Computed values

Calculations on Pd2GeO6 [C2/m] with DFT-HSE06 yield a calculated minimum direct band gap of 3.20 eV and a calculated band gap in the presence of spin-orbit coupling of 2.85 eV.
With DFT-HSE06, we obtain for NaLiCO3 [P1] a calculated minimum direct band gap of 6.65 eV and a calculated band gap in the presence of spin-orbit coupling of 6.65 eV.
Calculations on Bi3InTe6 [R3m] with DFT-HSE06 yield a calculated minimum direct band gap of 0.95 eV and a calculated band gap in the presence of spin-orbit coupling of 0.00 eV.
Calculations on Ra2CaPuO6 [C2/m] with r2SCAN+U yield a calculated minimum direct band gap of 1.36 eV and a calculated band gap in the presence of spin-orbit coupling of 1.17 eV.
Calculations on Ba2Hf3O8 [C2/m] with DFT-HSE06 yield a calculated minimum direct band gap of 5.77 eV, a calculated band gap in the presence of spin-orbit coupling of 5.70 eV and a calculated E_g^dir (with SOC) of 5.75 eV.
With DFT-HSE06, we obtain for Na2PbP2O7 [P-1] a calculated minimum direct band gap of 5.62 eV, a calculated band gap in the presence of spin-orbit coupling of 5.30 eV and a calculated E_g^dir (with SOC) of 5.30 eV.
Calculations on Mn2P2S7 [C2] with DFT-HSE06 yield a calculated minimum direct band gap of 3.23 eV.
With DFT-r2SCAN, we obtain for K2YNpO6 [Fm-3m] a calculated minimum direct band gap of 1.42 eV and a calculated band gap in the presence of spin-orbit coupling of 1.11 eV.
Calculations on FrLa2F7 [Cmmm] with DFT-HSE06 yield a calculated minimum direct band gap of 8.13 eV, a calculated band gap in the presence of spin-orbit coupling of 8.05 eV and a calculated E_g^dir (with SOC) of 8.05 eV.
Calculations on C4H16N10O6Se [P-1] with r2SCAN+rVV10 yield a calculated minimum direct band gap of 3.42 eV.
With DFT-HSE06, we obtain for BaAg2SiSeS3 [Cm] a calculated minimum direct band gap of 2.43 eV and a calculated band gap in the presence of spin-orbit coupling of 1.81 eV.
With DFT-HSE06, we obtain for Cs3Pt2O4 [Cmcm] a calculated minimum direct band gap of 1.11 eV.